First-principles data

According to ωB97X-D3(BJ), the protolysis transition state (TaI5 + (CH3)3CNH2 → Ta((CH3)3CNH)I4 + HI, gas phase) (on the singlet surface) has a Ta-I distance (breaking bond) of 3.13 Å, a MBO of the breaking Ta–I bond of 0.49, a H-N distance (breaking bond) of 1.68 Å, a MBO of the breaking H–N bond of 0.13, a Ta···N separation in the nascent bond of 2.03 Å and a MBO of the forming Ta–N bond of 1.02.
According to ωB97X-D3(BJ), the vapor-phase ligand metathesis of TaHI4 with AlH3 giving TaH2I3 and AlH2I has a reacting Ta-I bond length in reactant 1 of 2.59 Å, a Mayer bond order of the reacting Ta-I bond in the first reactant of 1.26, a net charge on the Ta atom in reactant 1 by Hirshfeld partitioning of 0.34 e, a length of the aluminum–hydrogen bond that reacts in the second reactant of 1.59 Å, a MBO(Al–H) for the reacting bond in the second reactant of 0.95 and a charge on the aluminum centre in the second reactant by Hirshfeld partitioning of 0.49 e.
At the ωB97X-D3(BJ) level, a gas-phase intermediate on the protolysis route from Ta(NH2)I4 + NH3 to Ta(NH2)2I3 + HI (singlet spin state, no reacting bonds other than H–N (old) and Ta–N (new)) shows a scissile Ta–I bond distance of 4.36 Å, a Mayer bond order for the tantalum–iodine bond that undergoes cleavage in the reaction of 0.09, a scissile H–N bond distance of 1.05 Å, a Mayer bond order for the hydrogen–nitrogen bond that undergoes cleavage in the reaction of 0.84, a Ta-N bond distance (bond that forms during the reaction) of 2.25 Å and a Ta–N Mayer BO (bond made in the reaction) of 0.56.